formula & case & functional & remark & result \\
\hline
clean (10-10)-oriented GaN surface & C atom (in C2H5; bonded to 3 H and C; 2.4 Å above the adsorbate-free surface's top heavy atom) of reacted AlEt3 (split into C2H5Al (on Ga and N) and 2 × C2H5 (on Ga)), θ = 1.01 nm⁻² & PBEsol ΔSCF on r2SCAN+rVV10 geometries & its lab check passed, but had no case like this; other products may be lower & C 1s core-level binding energy (CLBE, from the surface's pre-adsorption vacuum level, aligned to one measured peak) 289.50 eV \\
F-terminated α-cristobalite SiO2(101) (4.9 F/nm²) & C atom (bonded to 3 H and N; one of 8 alike) of intact adsorbed Zr(NMe2)4, θ = 0.61 nm⁻² & HSE06 ΔSCF on r2SCAN+rVV10 geometries & its lab check passed, but had no case like this; at best metastable, as a reacted form is lower & C 1s core-level binding energy (CLBE, from the surface's pre-adsorption vacuum level, aligned to one measured peak) 291.43 eV \\
bixbyite-phase In2O3(111) after hydroxylation, with 3.4 OH/nm² in bridging positions & C atom (in C2H6InO; bonded to 3 H and In) of the adsorbed product of the step O-InMe2* + H2O2 → O-InMe(OMe)* + H2O (earlier: InMe3 binds at O-H and loses Me as CH4), θ = 0.56 nm⁻² & PBEsol ΔSCF on r2SCAN+rVV10 geometries & its lab check passed, but had no case like this; the product may have lower forms & C 1s core-level binding energy (CLBE, from the surface's pre-adsorption vacuum level, aligned to one measured peak) 288.83 eV \\
monoclinic HfO2(010) film with W(110) top and bottom electrodes and 5.6 × 10¹⁴ cm⁻² of extra oxygen & added C atom (bonded to 3 W at 2.03 to 2.54 Å and 2 Hf at 2.23 to 2.36 Å; 1.5 Å outside the electrode's outer plane) at C on O's site (1.5 Å outside the electrode's outer plane) in a stack & r2SCAN ΔSCF & atoms' shifts narrowly missed their lab check; one small model of the interface; the oxide's binding energies are probably too high & C 1s CEBE (zero at EF, scale calibrated to one measured line) 282.26 eV \\
non-crystalline InGaZnO4 carrying 6.9 OH per nm² of surface & C atom (in C12H33HfN4; bonded to 3 H and N; one of 4 alike) of reacted Hf(NEtMe)4 (turned into C12H33HfN4 (with H from the slab, on Ga and O)), θ = 0.43 nm⁻² & PBEsol ΔSCF on r2SCAN+rVV10 geometries & its lab check passed, but had no case like this; one small patch, and a learned potential made the glass; the surface is metastable, as it has a lower form; other products may be lower & C 1s core-level binding energy (CLBE, from the surface's pre-adsorption vacuum level, aligned to one measured peak) 290.02 eV \\
hydroxylated monoclinic ZrO2(-111), with 4.5 bridging OH per nm² & C atom (bonded to 2 H, C and Si) of intact adsorbed (3-aminopropyl)triethoxysilane, coverage 0.75 per nm² & r2SCAN ΔSCF on r2SCAN+rVV10 geometries & its lab check passed, but had no case like this; a bond of the surface opens & C 1s core-level binding energy (CLBE, from the surface's pre-adsorption vacuum level, aligned to one measured peak) 289.79 eV \\
bare amorphous HfO2 & C atom (in C3H9Si; bonded to 3 H and Si; C-Si 1.85 Å; one of 2 alike) of reacted SiMe3Cl (split into C3H9Si (on O) and Cl (on Hf)), coverage 0.84 per nm² & PBEsol ΔSCF on r2SCAN+rVV10 geometries & its lab check passed, but had no case like this; one small patch, and a learned potential made the glass; other products may be lower & C 1s core-level binding energy (CLBE, from the surface's pre-adsorption vacuum level, aligned to one measured peak) 289.04 eV \\
clean NiSi(010) surface (indexed in Pnma with b as the shortest axis) & C atom (bonded to 3 H and B, and to Si of the surface) of intact adsorbed BMe3, θ = 0.89 nm⁻² & RPBE ΔSCF on r2SCAN+rVV10 geometries & its lab check passed, but had no case like this; the thin slab distorts; the surface is metastable, as it has a lower form & binding energy of the C 1s photoemission line (zero at the Fermi level, calibrated using one measured line) 284.40 eV \\
hydroxyl-terminated α-Al2O3(0001) at a bridging OH coverage of 15.3 nm⁻² & C atom (in a molecule with no bond to the surface; bonded to 2 H and 2 C; one of 2 alike) of intact adsorbed tricarbonyl(1,3-cyclohexadiene)ruthenium, θ = 0.73 nm⁻² & HSE06 ΔSCF on r2SCAN+rVV10 geometries & its lab check passed, but had no case like this & C 1s core-level binding energy (CLBE, from the surface's pre-adsorption vacuum level, aligned to one measured peak) 289.80 eV \\
surface-hydroxylated anatase TiO2(001) (4.7 OH_t/nm²) & C atom (in C2H4O; bonded to 3 H and C) of reacted MeCHO (turned into C2H5O2 (with OH from the slab, on Ti)), θ = 0.78 nm⁻² & HSE06 ΔSCF on r2SCAN+rVV10 geometries & the real surface's full reconstruction is left out; other products may be lower & C 1s core-level binding energy (CLBE, from the surface's pre-adsorption vacuum level, aligned to one measured peak) 290.15 eV \\
Ge(100)-p(2×2) (clean, buckled dimers) & C atom (in C9H17N2Zr; bonded to 3 H and N; one of 4 alike) of the adsorbed product of the step ZrCp(NMe2)3 → Zr(C5H5)(NMe2)2* + NMe2*, θ = 0.78 nm⁻² & r2SCAN ΔSCF on r2SCAN+rVV10 geometries & its lab check passed, but had no case like this; the product may have lower forms & C 1s core-level binding energy (CLBE, from the surface's pre-adsorption vacuum level, aligned to one measured peak) 290.62 eV \\
bare Mo(110) & C atom (bonded to 3 H and O; one of 4 alike) of intact adsorbed Ti(OMe)4, coverage 0.89 per nm² & RPBE ΔSCF on r2SCAN+rVV10 geometries & its lab check passed, but had no case like this & binding energy of the C 1s photoemission line (zero at the Fermi level, calibrated using one measured line) 286.20 eV \\